crystal & case & theory & remark & energy referenced to the wurtzite polymorph [meV per formula unit] \\
\hline
Al$_{0.75}$Sc$_{0.25}$N, layered hexagonal, buckling suppressed by constraint, Zr dopant on 18.8% and compensating V$_{cation}$ on 6.25% of cation sites & stress-free, one quasi-random Al24Sc12Zr9N48 cell & PBEsol & not checked against measurements & 21.0 \\
(Mg, Hf)-codoped Al$_{0.67}$Sc$_{0.33}$N in the rocksalt structure (2.08% and 2.08% of cation sites, respectively) & stress-free, one quasi-random Al30Sc16HfMgN48 cell & HSE06 on r²SCAN+rVV10 geometries & the same calculation in r2SCAN+rVV10 missed its lab check & 99.3 \\
AlN, layered hexagonal, buckling suppressed by constraint, cation-site dopants Zn (8.33%) and Zr (8.33%) & stress-free, one quasi-random Al40Zn4Zr4N48 cell & LDA & not checked against measurements & 153.4 \\
zinc-blende-type ZnO alloyed with Ca at a cation fraction of 4.17% & stress-free, one quasi-random Zn46Ca2O48 cell & PBEsol & not checked against measurements & 16.2 \\
Al$_{0.75}$Sc$_{0.25}$N:Y (16.7 cat%), layered hexagonal structure with the layers fixed flat & stress-free, one quasi-random Al28Sc12Y8N48 cell & r2SCAN & not checked against measurements & 126.3 \\
Mg-doped GaN in the planar-constrained layered hexagonal phase (6.25% cation substitution, compensating vacancies at 2.08% of N sites) & stress-free, one quasi-random Ga45Mg3N47 cell & r2SCAN & not checked against measurements & 427.6 \\
layered hexagonal (held flat) AlN with La on 8.33% of the cation sites, with the dopants filling whole columns along c & stress-free, Al44La4N48 cell & r²SCAN+rVV10 & not checked against measurements & 298.8 \\
rocksalt-structured Al$_{0.75}$Sc$_{0.25}$N with substitutional Ge (12.5% of cation sites) and charge-compensating cation vacancies (4.17% of cation sites) & stress-free, one quasi-random Al28Sc12Ge6N48 cell & PBEsol & the same calculation in r2SCAN+rVV10 missed its lab check & 104.6 \\
(Zn, Zr)-codoped AlN in the rocksalt structure (4.17% and 4.17% of cation sites, respectively) & stress-free, one quasi-random Al44Zn2Zr2N48 cell & r²SCAN+rVV10 & this method missed its lab check & 314.3 \\
indium-doped AlN, rocksalt phase, doping level 25% of cation sites & stress-free, one quasi-random Al36In12N48 cell & HSE06 on r²SCAN+rVV10 geometries & the same calculation in r2SCAN+rVV10 missed its lab check & 534.6 \\
GaN:Nd (4.17 cat%), layered hexagonal structure with the layers fixed flat & stress-free, one quasi-random Ga46Nd2N48 cell & PBEsol & not checked against measurements & 438.8 \\
zb-AlN:Ca,Ti with Ca on 8.33% and Ti on 8.33% of cation sites & stress-free, one quasi-random Al40Ca4Ti4N48 cell & r2SCAN & not checked against measurements & 51.6 \\
zinc blende ZnO with Li on 8.33% of the cation sites and In on 8.33% of the cation sites & stress-free, one quasi-random Zn40Li4In4O48 cell & r2SCAN & not checked against measurements & 10.6 \\
layered hexagonal (held flat) GaN with Yb on 33.3% of the cation sites & stress-free, one quasi-random Ga32Yb16N48 cell & r2SCAN & not checked against measurements & 247.9 \\
layered h-ZnO (constrained flat) with 50% Mg on the cation sublattice and the dopants restricted to every other c-plane & stress-free, Zn24Mg24O48 cell & HSE06 on r²SCAN+rVV10 geometries & not checked against measurements & 27.2 \\
zinc blende Al0.75Sc0.25N with Si on 6.25% of the cation sites and compensating vacancies on 2.08% of the cation sites & stress-free, one quasi-random Al32Sc12Si3N48 cell & r²SCAN+rVV10 & not checked against measurements & 91.6 \\